Calculated properties

With r2SCAN meta-GGA, we obtain for Ba1 O9 S3 [#4] an E_above_hull of 3 meV/atom, an atomisation energy per atom of 4.54 eV atom⁻¹ and a theoretical density of 3.05 g/cm³.
Calculations on Ag5 Pt2 [#12] with r2SCAN meta-GGA yield an average imaginary part of the interband relative permittivity (800–2500 nm) of 35.
Calculations on Cl1 F6 P1 Tl2 [#166] with r2SCAN meta-GGA yield an average Tl Bader charge of 0.86 e, an average P Bader charge of 4.00 e, an average Cl Bader charge of -0.75 e and an average F Bader charge of -0.83 e.
With r²SCAN with spin–orbit coupling, we obtain for K3Na2I3Br2 [I4/mmm] a spin-orbit-induced spin splitting in the valence band of 0.00 meV, a linear spin-splitting coefficient for holes of 0.00 eV Å, a conduction band spin-splitting energy of 0.00 meV and a coefficient α of the linear-in-k spin splitting in the conduction band of 0.00 eV Å.